Calculated properties

Compound & System & Method & Minimum N-Rh distance between adsorbate N and surface Rh [Å] \\
\hline
SiMe2(NMe2)2 adsorbed on bare Rh(111) & non-dissociative adsorption, θ = 1.01 nm⁻² & rev-vdW-DF2 & 2.26 \\